Relaxed structures from a DFT study of interstitial H near the interface of SiO2 on Si0.5Ge0.5(001) strained to Si

They can include metastable forms and reference structures, such as a clean host or a free molecule. Learned potentials proposed many of the starting structures, and made any amorphous part.

A periodic cell (Ge44H7O69Si89, charge +1), relaxed in HSE06:
209
Lattice="10.8886 0 0 0 10.8886 0 0.5626 0.159 30.5215" pbc="T T T"
O 2.87 8.075 0.113
O 8.327 2.654 0.216
O 8.63 8.431 0.339
Si 4.307 4.112 0.636
Si 1.697 7.028 0.603
Si 7.446 7.276 0.626
Si 3.923 9.24 0.622
Si 1.002 0.837 0.662
Si 7.246 1.538 0.757
Si 9.422 3.746 0.787
Si 9.618 9.497 1.087
Si 2.795 5.38 1.906
Si 8.296 5.47 1.939
Ge 5.647 8.197 1.916
Ge 5.658 2.763 2.023
Si 2.704 10.727 1.979
Ge 0.086 2.55 2.076
Si 8.26 0.055 2.25
Ge 0.298 8.148 2.163
Ge 4.135 1.334 3.296
Ge 4.225 6.755 3.318
Si 1.521 4.008 3.352
Si 6.997 4.138 3.434
Ge 9.66 6.744 3.432
Si 6.884 9.513 3.479
Ge 9.65 1.329 3.648
Si 1.568 9.498 3.597
Si 2.867 2.72 4.777
Ge 0.146 5.329 4.816
Ge 5.562 5.406 4.827
Si 2.954 8.127 4.84
Si 8.297 8.169 4.809
Ge 5.49 10.862 4.826
Si 8.305 2.807 4.883
Ge 0.146 10.797 4.977
Ge 6.938 1.369 6.21
Si 4.186 4.051 6.218
Ge 1.558 6.752 6.202
Ge 6.968 6.799 6.235
Ge 1.554 1.369 6.259
Si 9.654 4.07 6.294
Si 4.192 9.497 6.275
Si 9.601 9.459 6.287
Ge 5.581 2.75 7.643
Si 2.865 5.381 7.639
Si 8.303 5.41 7.645
Ge 0.154 8.136 7.632
Si 8.271 10.851 7.632
Ge 0.154 2.731 7.684
Ge 5.603 8.194 7.669
Si 2.851 10.839 7.651
Ge 4.188 1.351 9.029
Ge 9.653 6.764 9.05
Si 1.511 9.505 9.043
Ge 9.619 1.332 9.063
Si 1.549 4.065 9.069
Si 6.979 4.078 9.054
Ge 4.194 6.786 9.056
Si 6.963 9.542 9.074
Si 8.312 8.17 10.41
Si 2.891 2.736 10.455
Si 8.3 2.746 10.47
Ge 5.601 5.404 10.467
Ge 11.04 5.377 10.463
Si 2.853 8.195 10.451
Ge 11.021 10.826 10.467
Ge 5.559 10.886 10.458
Ge 1.56 1.343 11.848
Si 9.603 9.478 11.828
Ge 6.916 1.402 11.885
Si 4.223 4.066 11.87
Si 9.66 4.059 11.879
Ge 1.543 6.776 11.856
Ge 7.006 6.808 11.863
Si 4.167 9.563 11.852
Ge 10.965 8.118 13.219
Ge 5.587 8.242 13.194
Si 8.226 10.802 13.174
Ge 11.072 2.723 13.254
Si 2.919 5.41 13.255
Si 8.343 5.412 13.28
Si 2.867 10.88 13.319
Ge 5.562 2.795 13.378
Ge 9.611 1.248 14.497
Si 1.596 4.073 14.642
Ge 4.273 6.849 14.624
Si 1.468 9.445 14.562
Si 7.023 4.154 14.74
Si 6.915 9.541 14.665
Ge 4.171 1.391 14.821
Ge 9.639 6.778 14.757
Si 8.381 2.663 15.949
Si 10.941 10.726 15.859
Si 2.815 8.17 15.967
Ge 11.136 5.386 16.074
Ge 5.826 5.721 16.121
Si 8.261 8.239 16.071
Si 3.021 2.997 16.211
Ge 5.623 10.889 16.173
O 1.078 0.884 16.582
Si 10.083 3.613 17.226
Si 4.238 4.6 17.349
Si 7.326 1.176 17.409
Si 1.839 6.578 17.383
Si 3.984 9.609 17.36
Si 9.439 9.756 17.353
Si 0.806 2.011 17.712
O 2.297 2.661 17.695
Ge 6.947 7.199 17.777
O 3.074 5.632 17.894
O 8.418 10.935 17.892
H 3.063 10.564 18.034
O 5.032 3.975 18.622
H 9.642 4.02 18.571
O 6.833 2.031 18.707
O 1.119 7.21 18.695
O 10.006 8.959 18.668
Si 5.347 8.581 18.9
O 11.223 1.237 19.05
Si 6.344 3.42 19.375
O 7.56 4.5 19.416
Si 10.655 7.68 19.429
O 9.615 6.427 19.465
Si 8.034 6.047 19.648
O 5.938 9.879 19.736
O 4.774 7.557 20.052
Si 10.953 1.266 20.636
O 5.879 3.127 20.877
O 11.074 8.167 20.912
O 9.368 1.21 21.017
O 0.707 2.634 21.171
O 7.77 6.362 21.232
Si 5.662 10.437 21.236
O 0.733 10.805 21.247
O 4.678 0.822 21.315
O 3.294 3.014 21.522
Si 4.748 2.38 21.743
Si 4.591 7.703 21.656
O 7.072 10.908 21.843
O 1.606 4.995 21.944
Si 10.965 9.461 21.869
O 3.071 7.292 22.014
Si 8.626 0.267 22.115
Si 1.814 3.374 22.071
O 4.955 9.232 22.065
O 9.387 9.731 22.128
O 5.56 6.719 22.484
Si 7.057 6.161 22.673
Si 2.367 6.1 22.843
O 7.037 4.606 23.144
O 5.254 2.58 23.272
O 0.811 9.177 23.272
O 8.768 0.954 23.566
O 1.56 2.825 23.566
O 3.519 5.263 23.613
O 7.754 7.023 23.86
O 1.413 6.734 23.98
Si 6.256 3.548 24.094
H 2.018 3.23 24.305
Si 0.704 8.1 24.46
O 10.07 7.758 24.786
O 7.266 2.611 24.936
Si 8.106 1.236 24.996
Si 3.975 5.142 25.141
O 5.4 4.402 25.175
Si 8.61 7.282 25.201
O 7.167 10.864 25.435
O 2.818 4.232 25.82
O 4.075 6.598 25.812
O 1.36 8.712 25.795
O 8.702 5.895 26.045
O 9.326 1.437 26.052
O 8.004 8.455 26.156
O 5.476 8.822 26.214
H 2.945 10.628 26.287
Si 6.888 9.6 26.409
O 0.752 2.795 26.529
Si 4.574 7.663 26.911
Si 2.239 9.495 26.89
Si 10.185 2.332 27.071
Si 2.025 3.623 27.074
O 9.367 3.672 27.44
Si 8.937 5.234 27.493
O 3.288 8.428 27.535
O 3.027 2.623 27.856
O 6.885 10.217 27.918
O 5.21 4.121 27.97
O 1.586 4.84 28.035
O 5.389 6.813 28.034
O 1.276 10.095 28.075
O 7.552 5.303 28.314
O 10.126 6.068 28.251
O 10.513 1.36 28.354
O 5.304 1.464 28.381
Si 4.452 2.82 28.581
Si 5.975 5.412 28.601
H 9.699 9.854 28.608
Si 10.858 10.727 28.756
Si 6.128 0.225 29.027
Si 0.55 5.541 29.051
O 1.352 6.709 29.838
H 7.586 7.124 29.781
O 5.089 10.174 29.839
H 2.028 1.455 29.861
O 7.257 0.847 30.002
O 10.911 4.421 30.078
O 4.181 3.153 30.152
O 5.715 5.325 30.207
O 11.147 10.731 30.474

A periodic cell (Ge44H7O69Si89, charge +1), relaxed in HSE06:
209
Lattice="10.8886 0 0 0 10.8886 0 0.5626 0.159 30.5215" pbc="T T T"
O 2.856 8.168 0.133
O 8.375 2.688 0.261
Si 4.418 4.16 0.605
Si 1.691 7.079 0.573
Si 3.854 9.378 0.615
Si 1.307 1.263 0.696
Si 7.283 1.558 0.746
Si 7.778 7.266 0.654
Si 9.212 9.167 0.741
H 6.245 7.606 0.829
Si 9.451 3.786 0.852
Si 2.799 5.385 1.844
Si 2.77 0.023 2.02
Ge 5.718 2.8 2.036
Ge 0.162 8.222 1.976
Si 8.345 5.471 2.071
Si 8.297 10.846 2.1
Ge 0.105 2.634 2.179
Ge 5.407 8.365 2.153
Ge 4.231 1.385 3.357
Si 1.554 4.069 3.391
Ge 4.146 6.691 3.372
Si 1.493 9.552 3.447
Si 7.001 4.14 3.494
Ge 9.755 6.786 3.46
Si 6.971 9.555 3.502
Ge 9.632 1.264 3.572
Si 2.901 2.754 4.794
Si 2.861 8.177 4.778
Si 8.341 8.164 4.825
Si 8.326 2.759 4.864
Ge 0.205 5.375 4.867
Ge 5.564 5.413 4.873
Ge 0.149 10.803 4.946
Ge 5.541 10.882 4.862
Ge 1.56 1.378 6.233
Ge 1.573 6.8 6.247
Ge 6.982 6.818 6.244
Si 4.17 9.499 6.227
Ge 6.974 1.379 6.253
Si 4.191 4.063 6.26
Si 9.674 4.058 6.263
Si 9.623 9.48 6.295
Si 8.314 5.395 7.627
Ge 5.584 8.207 7.649
Si 2.852 10.847 7.63
Ge 0.167 2.735 7.674
Ge 5.591 2.754 7.666
Si 2.881 5.41 7.664
Ge 0.153 8.159 7.663
Si 8.297 10.857 7.657
Ge 4.187 1.346 9.027
Ge 9.652 6.754 9.046
Ge 9.643 1.342 9.075
Si 1.552 4.073 9.065
Si 6.996 4.083 9.061
Ge 4.215 6.8 9.075
Si 1.525 9.522 9.051
Si 6.957 9.544 9.065
Si 8.304 8.163 10.4
Si 2.893 2.738 10.451
Si 8.312 2.748 10.477
Ge 5.618 5.407 10.476
Ge 11.041 5.376 10.464
Si 2.862 8.204 10.458
Ge 11.037 10.835 10.48
Ge 5.561 10.885 10.459
Si 9.604 9.474 11.816
Ge 1.57 1.351 11.858
Ge 6.921 1.401 11.883
Si 4.229 4.064 11.866
Si 9.667 4.06 11.887
Ge 1.548 6.777 11.853
Ge 7.015 6.809 11.874
Si 4.173 9.566 11.861
Ge 10.963 8.114 13.213
Ge 5.589 8.239 13.199
Si 8.227 10.794 13.169
Ge 11.074 2.721 13.262
Si 2.922 5.407 13.251
Si 8.349 5.409 13.287
Si 2.873 10.882 13.325
Ge 5.564 2.791 13.376
Ge 9.611 1.24 14.496
Si 1.601 4.07 14.642
Ge 4.275 6.842 14.625
Si 1.467 9.44 14.556
Si 7.025 4.146 14.739
Si 6.92 9.534 14.666
Ge 4.176 1.388 14.825
Ge 9.644 6.775 14.759
Si 8.379 2.653 15.949
Si 10.941 10.716 15.857
Si 2.811 8.161 15.963
Ge 11.138 5.38 16.074
Ge 5.827 5.71 16.119
Si 8.263 8.23 16.074
Si 3.022 2.992 16.212
Ge 5.625 10.878 16.173
O 1.081 0.879 16.57
Si 10.083 3.604 17.222
Si 4.239 4.594 17.348
Si 7.325 1.163 17.409
Si 1.838 6.571 17.384
Si 3.985 9.594 17.355
Si 9.44 9.746 17.354
Si 0.805 2.001 17.706
O 2.296 2.652 17.693
Ge 6.951 7.179 17.776
O 3.076 5.628 17.891
O 8.421 10.925 17.89
H 3.067 10.55 18.03
O 5.03 3.964 18.619
H 9.644 4.011 18.567
O 6.824 2.013 18.704
O 1.115 7.198 18.695
O 10.003 8.944 18.666
Si 5.343 8.553 18.892
O 11.218 1.22 19.036
Si 6.335 3.401 19.375
O 7.557 4.475 19.413
Si 10.649 7.664 19.43
O 9.61 6.41 19.464
Si 8.031 6.021 19.65
O 5.935 9.85 19.725
O 4.77 7.528 20.042
Si 10.941 1.246 20.622
O 5.862 3.102 20.872
O 11.066 8.149 20.912
O 9.354 1.186 20.992
O 0.688 2.614 21.16
O 7.763 6.324 21.234
Si 5.655 10.407 21.224
O 0.724 10.787 21.232
O 4.667 0.789 21.294
O 3.275 2.971 21.515
Si 4.585 7.673 21.648
Si 4.732 2.344 21.733
O 7.063 10.883 21.827
O 1.61 4.97 21.903
Si 10.959 9.448 21.866
O 3.063 7.27 22.003
Si 8.614 0.252 22.101
Si 1.799 3.351 22.058
O 4.953 9.201 22.054
O 9.381 9.718 22.125
O 5.549 6.684 22.474
Si 7.043 6.117 22.672
Si 2.346 6.078 22.82
O 7.01 4.562 23.141
O 5.232 2.535 23.263
O 0.812 9.168 23.264
O 8.746 0.956 23.541
O 1.531 2.827 23.559
O 3.485 5.252 23.619
O 1.355 6.698 23.928
O 7.744 6.97 23.859
Si 6.226 3.506 24.093
H 1.988 3.234 24.298
Si 0.69 8.075 24.437
O 10.047 7.773 24.763
O 7.228 2.568 24.943
Si 8.11 1.215 24.987
Si 3.944 5.123 25.145
O 5.357 4.36 25.162
Si 8.613 7.234 25.191
O 7.211 10.818 25.439
O 2.774 4.222 25.826
O 4.073 6.574 25.826
O 1.392 8.631 25.765
O 9.345 1.448 26.005
O 8.763 5.83 26.005
O 7.975 8.37 26.166
O 5.462 8.835 26.206
H 2.861 10.615 26.338
Si 6.904 9.559 26.412
O 0.796 2.683 26.648
Si 4.568 7.669 26.903
Si 2.178 9.449 26.906
Si 10.188 2.242 27.114
Si 2.065 3.563 27.109
O 9.4 3.62 27.473
Si 9.006 5.194 27.466
O 3.279 8.416 27.541
O 3.155 2.624 27.842
O 5.334 4.156 27.918
O 6.926 10.165 27.929
O 5.431 6.845 28.017
O 1.132 9.969 28.036
O 1.644 4.75 28.112
O 10.216 6.033 28.182
O 5.401 1.453 28.273
O 7.637 5.369 28.308
O 10.38 1.198 28.35
Si 4.603 2.834 28.513
Si 6.055 5.459 28.573
Si 6.19 0.236 28.994
Si 0.602 5.534 29.049
Si 11.06 10.786 29.038
H 8.184 7.096 29.745
O 9.958 9.769 29.68
O 1.422 6.728 29.774
O 5.149 10.216 29.856
O 7.276 0.921 29.969
O 4.45 3.156 30.097
H 2.491 2.318 30.249
O 10.911 4.518 30.152
O 5.801 5.401 30.188
O 0.981 0.353 30.36

A periodic cell (Ge44H7O69Si89, net moment 1 μB), relaxed in HSE06:
209
Lattice="10.8886 0 0 0 10.8886 0 0.5626 0.159 30.5215" pbc="T T T"
O 2.862 8.157 0.145
O 8.363 2.667 0.281
Si 7.902 7.237 0.461
Si 4.409 4.171 0.613
Si 1.689 7.085 0.591
Si 3.944 9.296 0.643
Si 1.36 1.25 0.725
Si 7.269 1.548 0.789
Si 9.18 9.196 0.768
Si 9.417 3.794 0.863
Si 2.799 5.402 1.87
Si 8.26 5.492 2.038
Ge 0.144 8.248 1.97
Ge 5.578 8.191 2.018
Si 2.815 10.858 2.036
Ge 5.694 2.806 2.053
Si 8.26 10.843 2.149
Ge 0.099 2.626 2.177
Ge 4.214 1.383 3.375
Si 1.534 4.077 3.39
Ge 4.15 6.763 3.358
Ge 9.701 6.798 3.421
Si 6.971 4.165 3.502
Si 1.485 9.546 3.457
Si 6.886 9.526 3.489
Ge 9.606 1.284 3.58
Si 2.877 2.762 4.799
Ge 0.163 5.393 4.841
Si 2.839 8.174 4.794
Si 8.305 8.184 4.808
Si 8.298 2.777 4.872
Ge 5.516 5.437 4.865
Ge 0.128 10.811 4.94
Ge 5.528 10.884 4.874
Ge 1.537 1.381 6.234
Ge 1.534 6.805 6.243
Ge 6.96 6.823 6.233
Si 4.145 9.51 6.233
Ge 6.949 1.39 6.258
Si 4.167 4.077 6.262
Si 9.652 4.076 6.26
Si 9.596 9.485 6.286
Si 8.288 5.407 7.627
Ge 5.565 8.213 7.645
Si 2.828 10.853 7.637
Ge 0.143 2.744 7.669
Ge 5.567 2.768 7.668
Si 2.846 5.417 7.662
Ge 11.011 8.167 7.661
Si 8.275 10.865 7.655
Ge 4.164 1.356 9.028
Ge 9.625 6.766 9.047
Ge 9.62 1.35 9.072
Si 1.528 4.077 9.067
Si 6.973 4.092 9.063
Ge 4.189 6.808 9.068
Si 1.497 9.526 9.052
Si 6.935 9.55 9.063
Si 8.28 8.172 10.405
Si 2.87 2.744 10.454
Si 8.29 2.755 10.476
Ge 5.591 5.417 10.474
Ge 11.015 5.383 10.462
Si 2.838 8.21 10.457
Ge 11.012 10.842 10.479
Ge 5.538 10.892 10.457
Si 9.581 9.481 11.819
Ge 1.547 1.355 11.859
Ge 6.9 1.404 11.882
Si 4.207 4.071 11.867
Si 9.644 4.066 11.887
Ge 1.526 6.781 11.851
Ge 6.989 6.815 11.875
Si 4.151 9.573 11.86
Ge 10.942 8.119 13.212
Ge 5.566 8.245 13.199
Si 8.206 10.801 13.174
Ge 11.052 2.727 13.261
Si 2.899 5.412 13.252
Si 8.325 5.415 13.287
Si 2.85 10.886 13.326
Ge 5.544 2.795 13.376
Ge 9.592 1.246 14.501
Si 1.579 4.074 14.643
Ge 4.253 6.849 14.624
Si 1.446 9.444 14.558
Si 7.005 4.148 14.74
Si 6.897 9.538 14.667
Ge 4.156 1.392 14.825
Ge 9.624 6.779 14.758
Si 10.921 10.719 15.86
Si 8.359 2.657 15.955
Si 2.789 8.165 15.965
Ge 11.117 5.382 16.077
Ge 5.806 5.713 16.117
Si 8.242 8.233 16.074
Si 3.002 2.995 16.209
Ge 5.603 10.882 16.176
O 1.063 0.873 16.586
Si 10.066 3.604 17.227
Si 4.218 4.596 17.347
Si 7.305 1.164 17.412
Si 1.818 6.572 17.383
Si 3.966 9.595 17.359
Si 9.419 9.747 17.355
Si 0.791 2.002 17.713
O 2.28 2.656 17.695
Ge 6.933 7.178 17.774
O 3.056 5.63 17.895
O 8.402 10.928 17.896
H 3.052 10.546 18.047
O 5.008 3.964 18.62
H 9.637 4.003 18.578
O 6.802 2.011 18.711
O 1.097 7.2 18.697
O 9.983 8.945 18.67
Si 5.328 8.551 18.891
O 11.215 1.228 19.051
Si 6.314 3.402 19.375
O 7.537 4.474 19.409
Si 10.63 7.663 19.429
O 9.591 6.409 19.462
Si 8.011 6.02 19.648
O 5.925 9.845 19.725
O 4.759 7.526 20.045
Si 10.935 1.24 20.636
O 5.843 3.109 20.875
O 11.046 8.142 20.914
O 9.347 1.181 20.999
O 0.685 2.6 21.191
O 7.751 6.316 21.235
Si 5.647 10.404 21.223
O 0.712 10.775 21.239
O 4.661 0.787 21.291
O 3.268 2.958 21.546
Si 4.73 2.338 21.745
Si 4.576 7.67 21.651
O 7.054 10.88 21.825
O 1.609 4.963 21.908
Si 10.943 9.437 21.873
O 3.056 7.265 22.005
Si 8.604 0.248 22.107
Si 1.793 3.346 22.085
O 4.941 9.2 22.054
O 9.366 9.712 22.128
O 5.544 6.685 22.476
Si 7.037 6.116 22.679
Si 2.345 6.071 22.827
O 6.999 4.563 23.151
O 5.251 2.515 23.268
O 0.793 9.154 23.27
O 8.736 0.953 23.543
O 1.521 2.84 23.59
O 3.486 5.248 23.623
O 1.348 6.689 23.926
O 7.745 6.976 23.853
Si 6.227 3.498 24.107
H 1.942 3.273 24.336
Si 0.685 8.062 24.449
O 10.047 7.749 24.78
Si 8.125 1.217 25.003
O 7.241 2.57 24.952
O 5.34 4.337 25.167
Si 3.943 5.132 25.155
Si 8.603 7.225 25.201
O 7.227 10.825 25.462
O 2.753 4.274 25.849
O 4.11 6.591 25.805
O 1.409 8.622 25.759
O 9.386 1.451 25.985
O 8.719 5.816 26.002
O 7.977 8.373 26.164
O 5.469 8.851 26.228
Si 6.916 9.565 26.439
H 2.872 10.596 26.36
O 0.814 2.713 26.669
Si 4.588 7.666 26.914
Si 2.181 9.43 26.921
Si 10.205 2.249 27.117
Si 2.099 3.566 27.143
O 9.371 3.602 27.454
Si 9.029 5.19 27.462
O 3.282 8.389 27.545
O 3.231 2.618 27.791
O 5.428 4.146 27.921
O 5.459 6.83 28.005
O 1.111 9.945 28.024
O 6.952 10.16 27.952
O 10.327 5.982 28.05
O 1.719 4.697 28.216
O 10.403 1.205 28.342
O 5.447 1.448 28.282
O 7.703 5.415 28.363
Si 4.66 2.837 28.507
Si 6.108 5.465 28.598
Si 6.2 0.218 29.026
Si 11.086 10.799 29.046
Si 0.622 5.521 29.064
O 9.97 9.839 29.719
O 1.437 6.718 29.782
O 5.134 10.207 29.852
O 7.274 0.898 30.012
H 7.36 7.57 30.013
O 4.465 3.173 30.08
O 10.848 4.526 30.137
H 9.567 6.873 30.111
O 5.805 5.4 30.197
O 1.08 0.379 30.307
H 2.553 2.359 30.336

A periodic cell (Ge44H7O69Si89, charge -1), relaxed in HSE06:
209
Lattice="10.8886 0 0 0 10.8886 0 0.5626 0.159 30.5215" pbc="T T T"
O 2.863 8.166 0.159
O 8.378 2.648 0.281
Si 7.897 7.214 0.522
Si 4.414 4.176 0.641
Si 1.704 7.087 0.606
Si 3.971 9.286 0.69
Si 1.366 1.253 0.752
Si 7.274 1.542 0.796
Si 9.167 9.18 0.794
Si 9.445 3.768 0.864
Ge 5.713 8.095 1.829
Si 2.814 5.416 1.895
Si 8.293 5.457 2.019
Ge 0.147 8.247 1.977
Si 2.816 10.849 2.032
Ge 5.709 2.807 2.069
Ge 0.096 2.611 2.195
Si 8.239 10.832 2.168
Ge 4.21 6.83 3.303
Ge 4.211 1.379 3.375
Si 1.536 4.079 3.391
Ge 9.697 6.791 3.413
Si 6.816 9.488 3.442
Si 6.995 4.169 3.508
Si 1.488 9.547 3.462
Ge 9.59 1.277 3.589
Si 2.882 2.765 4.795
Ge 0.167 5.4 4.84
Ge 5.514 5.458 4.833
Si 2.863 8.169 4.77
Si 8.281 8.192 4.773
Si 8.298 2.775 4.883
Ge 0.121 10.807 4.939
Ge 5.537 10.872 4.86
Ge 1.535 1.382 6.225
Si 4.175 4.093 6.243
Ge 1.55 6.814 6.228
Ge 6.963 6.823 6.218
Si 4.142 9.516 6.224
Ge 6.941 1.384 6.253
Si 9.656 4.081 6.26
Si 9.581 9.476 6.268
Si 8.286 5.412 7.62
Ge 5.567 8.216 7.631
Ge 11.012 8.169 7.641
Si 2.825 10.854 7.629
Si 8.271 10.861 7.646
Ge 0.146 2.747 7.663
Ge 5.567 2.776 7.654
Si 2.85 5.422 7.651
Ge 4.163 1.363 9.015
Ge 9.628 6.771 9.036
Si 1.492 9.527 9.041
Ge 9.619 1.35 9.061
Si 1.532 4.081 9.059
Si 6.971 4.095 9.055
Ge 4.191 6.813 9.058
Si 6.933 9.548 9.056
Si 2.872 2.747 10.447
Si 2.837 8.213 10.446
Si 8.282 8.174 10.397
Ge 5.535 10.895 10.446
Si 8.289 2.756 10.467
Ge 5.59 5.419 10.467
Ge 11.016 5.386 10.453
Ge 11.009 10.843 10.471
Ge 1.546 1.356 11.849
Ge 1.525 6.783 11.843
Si 9.58 9.484 11.814
Si 4.148 9.577 11.85
Ge 6.899 1.405 11.874
Si 4.206 4.074 11.861
Si 9.643 4.069 11.877
Ge 6.99 6.817 11.866
Si 2.897 5.415 13.246
Ge 10.942 8.122 13.207
Ge 5.565 8.249 13.19
Si 8.205 10.803 13.17
Ge 11.052 2.73 13.252
Si 8.324 5.416 13.28
Si 2.848 10.888 13.319
Ge 5.542 2.797 13.369
Ge 9.593 1.249 14.495
Si 1.577 4.076 14.637
Ge 4.251 6.853 14.617
Si 1.444 9.448 14.554
Si 7.003 4.15 14.733
Si 6.894 9.54 14.662
Ge 4.153 1.394 14.819
Ge 9.621 6.781 14.752
Si 8.356 2.658 15.949
Si 10.917 10.72 15.857
Si 2.787 8.168 15.961
Ge 11.114 5.384 16.071
Ge 5.803 5.715 16.112
Si 8.236 8.232 16.07
Si 2.999 2.997 16.205
Ge 5.6 10.884 16.173
O 1.057 0.866 16.599
Si 10.062 3.607 17.221
Si 4.215 4.599 17.34
Si 9.413 9.747 17.347
Si 7.303 1.167 17.406
Si 1.816 6.573 17.376
Si 3.964 9.595 17.358
Si 0.785 2.007 17.712
O 2.275 2.659 17.692
Ge 6.926 7.18 17.774
O 3.054 5.632 17.894
O 8.399 10.93 17.896
H 3.051 10.545 18.051
O 5.006 3.967 18.617
H 9.631 4.007 18.573
O 6.803 2.015 18.708
O 1.093 7.199 18.693
O 9.98 8.947 18.665
Si 5.322 8.55 18.893
O 11.21 1.247 19.06
Si 6.311 3.405 19.372
O 7.533 4.479 19.416
Si 10.627 7.666 19.423
O 9.587 6.412 19.463
Si 8.007 6.027 19.651
O 5.917 9.846 19.73
O 4.752 7.529 20.051
Si 10.929 1.249 20.644
O 5.838 3.108 20.87
O 11.048 8.147 20.906
O 9.342 1.187 21.009
O 0.679 2.605 21.209
O 7.751 6.323 21.239
Si 5.642 10.404 21.228
O 0.708 10.78 21.238
O 4.657 0.788 21.299
O 3.264 2.96 21.545
Si 4.727 2.342 21.748
Si 4.574 7.67 21.658
O 7.051 10.881 21.825
O 1.608 4.965 21.922
Si 10.94 9.438 21.87
O 3.055 7.264 22.016
Si 8.6 0.247 22.113
Si 1.793 3.349 22.098
O 4.938 9.201 22.059
O 9.361 9.71 22.118
O 5.545 6.686 22.48
Si 7.04 6.12 22.687
Si 2.341 6.074 22.844
O 7.004 4.563 23.145
O 5.248 2.524 23.267
O 0.79 9.156 23.264
O 8.733 0.939 23.552
O 1.529 2.836 23.6
O 3.481 5.252 23.639
O 1.335 6.695 23.931
O 7.745 6.977 23.862
Si 6.231 3.502 24.108
H 1.958 3.253 24.352
Si 0.679 8.073 24.455
O 10.037 7.773 24.779
O 7.243 2.568 24.943
Si 8.119 1.21 25.013
O 5.353 4.35 25.164
Si 3.942 5.122 25.173
Si 8.6 7.235 25.216
O 7.212 10.823 25.465
O 2.768 4.229 25.844
O 4.09 6.582 25.823
O 1.41 8.637 25.754
O 9.379 1.445 25.989
O 8.735 5.827 26.01
O 7.964 8.382 26.171
O 5.455 8.842 26.224
H 2.863 10.604 26.378
Si 6.895 9.568 26.454
O 0.809 2.698 26.663
Si 4.574 7.665 26.927
Si 2.17 9.437 26.937
Si 10.201 2.243 27.126
Si 2.08 3.568 27.153
O 9.376 3.603 27.441
Si 9.02 5.188 27.476
O 3.268 8.391 27.548
O 3.188 2.623 27.842
O 5.362 4.161 27.923
O 5.452 6.836 28.01
O 1.087 9.942 28.023
O 6.917 10.171 27.958
O 10.284 5.994 28.102
O 1.677 4.744 28.157
O 10.389 1.198 28.345
O 5.428 1.461 28.282
O 7.664 5.366 28.331
Si 4.632 2.841 28.536
Si 6.081 5.46 28.607
Si 6.17 0.23 29.047
Si 0.605 5.528 29.09
Si 11.082 10.802 29.066
O 9.975 9.844 29.747
O 1.47 6.696 29.792
H 7.633 7.413 29.818
O 5.099 10.235 29.868
O 7.262 0.912 30.01
O 4.474 3.17 30.109
O 10.897 4.451 30.122
O 5.798 5.398 30.201
O 1.105 0.403 30.287
H 2.554 2.394 30.394
H 9.777 6.87 30.391
